First-principles data

HISS gives a vacant O site adjacent to W replacing Hf in monoclinic hafnia (O site with Hf coordination number 4 and average bond distance 2.20 Å, supercell moment 1 μB for charge +1, 2 μB for charge 0) (remark: such values missed their lab check) a vertical transition energy for radiative electron capture, initial charge state +1 of 1.43 eV and a vertical photoionisation energy for electron release from charge state 0 of 3.23 eV. HSE06 predicts that interstitial W in alpha-Al2O3 in R-3c (net spin 0 μB at charge +6 and 1 μB at charge +5, in a metastable form at charge +5) (remark: the same atoms are lower as another defect; one charge is never the lowest (negative U); an unsure charge correction; such energies were too low in their lab check) has a vertical transition energy for radiative electron capture, initial charge state +6 of 6.71 eV and a vertical valence-band-to-defect transition energy, initial charge +6 of 1.40 eV. HSE06 predicts that Cu replacing Zn in wurtzite zinc oxide (N↑ − N↓ equivalent to 2 μB at q = +1 and 1 μB at q = 0) (remark: such energies were too low in their lab check) has a vertical transition energy for radiative electron capture, initial charge state +1 of 1.64 eV and a vertical valence-band-to-defect transition energy, initial charge +1 of 0.91 eV. HSE06 gives N on O's site in hexagonal La2O3 in P-3m1 (net spin 0 μB at charge +7 and 1 μB at charge +6, in a metastable form at charge +7) (remark: it has rearranged away from the named sites; a lower electronic state was found; one charge is never the lowest (negative U); an unsure charge correction; one charge would lose its carrier to a band; such energies were too low in their lab check) a vertical transition energy for radiative electron capture, initial charge state +7 of 3.66 eV. DD-r2SCAN predicts that a vacant O site adjacent to Y replacing Zr in HfZrO$_{4}$ (HZO) in Pc, no. 7 (O site, CN = 1 Hf + 2 Zr, ⟨d⟩ = 2.11 Å, M = 1 μB (q = +2) and 0 μB (q = +1)) (remark: such values missed their lab check) has a vertical transition energy for radiative electron capture, initial charge state +2 of 4.13 eV. HISS gives Co replacing Y in cubic yttria in Ia-3, no. 206 (Y site with O coordination number 6 and average bond distance 2.28 Å, supercell moment 4 μB for charge 0, 3 μB for charge -1) (remark: the host also self-traps holes; such values missed their lab check) a vertical emission energy for recombination of a valence band hole with the defect in charge state -1 of 1.06 eV and a vertical valence-band-to-defect transition energy, initial charge 0 of 3.64 eV. DD-r2SCAN predicts that Cu replacing Ti in rutile titanium dioxide (N↑ − N↓ equivalent to 3 μB at q = 0 and 2 μB at q = -1) (remark: the same atoms are lower as another defect; depends on the cell's size; such values missed their lab check) has a vertical transition energy for radiative electron capture, initial charge state 0 of 1.82 eV. HISS gives a vacant Ga site adjacent to F replacing O in beta-gallium(III) oxide (Ga site: 4-fold O coordination, mean distance 1.84 Å, O site: 3-fold Ga coordination, mean distance 1.91 Å, net moment 3 μB (q = +1) and 2 μB (q = 0), metastable geometry for q = +1) (remark: such values missed their lab check) a vertical transition energy for radiative electron capture, initial charge state +1 of 2.64 eV. HISS gives interstitial C in monoclinic ZrO2 in P21/c (net spin 1 μB at charge -1 and 0 μB at charge -2, in a metastable form at charge -1) (remark: one charge is never the lowest (negative U); the host also self-traps holes; such values missed their lab check) a vertical emission energy for recombination of a valence band hole with the defect in charge state -2 of 2.69 eV and a vertical valence-band-to-defect transition energy, initial charge -1 of 5.06 eV. HISS predicts that Sn replacing Ga adjacent to N replacing O in InGaZnO$_{4}$ (IGZO) in P2/m, no. 10 (ordered cation arrangement, O site bonded to 2 Ga and 2 Zn at 2.03 Å on average, net magnetization 1 μB (q = +3), 0 μB (q = +2)) (remark: one charge is never the lowest (negative U); the pair isn't bound at some charges; such values missed their lab check) has a vertical transition energy for radiative electron capture, initial charge state +3 of 1.27 eV and a vertical valence-band-to-defect transition energy, initial charge +3 of 2.77 eV. r²SCAN gives Ag replacing Si in α-quartz silica in P3$_{2}$21, no. 154 (N↑ − N↓ equivalent to 1 μB at q = 0 and 0 μB at q = -1) (remark: a lower electronic state was found; such energies were too low in their lab check) a vertical transition energy for radiative electron capture, initial charge state 0 of 4.03 eV, a vertical photoionisation energy for electron release from charge state -1 of 5.82 eV, a vertical emission energy for recombination of a valence band hole with the defect in charge state -1 of 0.79 eV and a vertical valence-band-to-defect transition energy, initial charge 0 of 2.58 eV. DD-r2SCAN gives Fe on Ga's site next to Sn on Ga's site in wurtzite GaN in P63mc (net spin 5 μB at charge +1 and 4 μB at charge 0, in a metastable form at charge 0) (remark: such values missed their lab check) a vertical transition energy for radiative electron capture, initial charge state +1 of 0.55 eV, a vertical photoionisation energy for electron release from charge state 0 of 1.66 eV, a vertical emission energy for recombination of a valence band hole with the defect in charge state 0 of 2.03 eV and a vertical valence-band-to-defect transition energy, initial charge +1 of 3.14 eV. DD-r2SCAN predicts that C on O's site in bixbyite In2O3 in Ia-3 (net spin 1 μB at charge +5 and 0 μB at charge +4, in a metastable form at charge +4) (remark: it has rearranged away from the named sites; one charge is never the lowest (negative U); the same atoms are lower as another defect; an unsure charge correction; the host also self-traps holes; such values missed their lab check) has a vertical emission energy for recombination of a valence band hole with the defect in charge state +4 of 1.13 eV. DD-r2SCAN predicts that C on Si's site next to a vacancy of Si in 4H-SiC in P63mc (on the hexagonal site of Si and the quasi-cubic site of Si, net spin 2 μB at charge -2 and 1 μB at charge -3) (remark: the spin is unsure; such values missed their lab check) has a vertical transition energy for radiative electron capture, initial charge state -2 of 0.18 eV, a vertical photoionisation energy for electron release from charge state -3 of 0.92 eV, a vertical emission energy for recombination of a valence band hole with the defect in charge state -3 of 2.58 eV and a vertical valence-band-to-defect transition energy, initial charge -2 of 3.33 eV. r²SCAN gives Sb on Si's site next to interstitial Si in diamond cubic Si in Fd-3m (net spin 0 μB at charge +1 and 1 μB at charge 0, in a metastable form at charge +1) (remark: it has rearranged away from the named sites; one charge would lose its carrier to a band; such energies were too low in their lab check) a vertical transition energy for radiative electron capture, initial charge state +1 of 0.77 eV. r²SCAN predicts that Li replacing Al in wurtzite aluminum nitride in P6$_{3}$mc, no. 186 (M$_{tot}$ = 3 μ_B at q = +1, M$_{tot}$ = 2 μ_B at q = 0, metastable state at q = 0) (remark: the spin is unsure; such energies were too low in their lab check) has a vertical transition energy for radiative electron capture, initial charge state +1 of 4.33 eV and a vertical valence-band-to-defect transition energy, initial charge +1 of 0.58 eV.